Compound	System	Functional	Remark	Result
Si(001)-(2×1) surface terminated with hydrogen except at the reaction site	band of the Si-H stretch of SiH bonded to three Si (2 modes per cell) at the reacting site after the step Cl* + H* → HCl(g) (with one atom from each of two neighbouring top atoms that aren't dimerised (SiH-Cl and SiH-H); each site atom also has an outer H), A_cell = 2.4 nm²	PBEsol	not checked against measurements; the product may have lower forms; rough, from few k-points	IR intensity per cell summed over both in-plane directions 37 km/mol
(101) facet of SiO2 (α-cristobalite) terminated by NH2 at an areal density of 4.9 nm⁻²	band of the antisymmetric Hf-Cl stretch of Cl bonded to Hf (one mode per cell) at the reacting site after the step N-H* + HfCl4 → N-HfCl3* + HCl, A_cell = 1.6 nm²	HSE06-D3(BJ)	not checked against measurements; one of several forms of this termination; the product may have lower forms; less sure, as it couples to atoms that were held	integrated IR absorption intensity per cell, polarised along the surface normal 12 km/mol
(0001) face of beta-Si3N4 carrying 6.0 NH2 sites and 6.0 NH sites per nm²	band of the Mo-F stretch of F bonded to Mo (2 modes per cell) at the reacting site after the step N-MoF5* + N2H4 → N-MoF4(NHNH2)* + HF (earlier: MoF6 binds at N-H and loses F as HF; one surface proton had also moved), A_cell = 1.5 nm²	PBEsol	not checked against measurements; the product may have lower forms; less sure, as it couples to atoms that were held; rough, from few k-points	IR intensity per cell summed over both in-plane directions 240 km/mol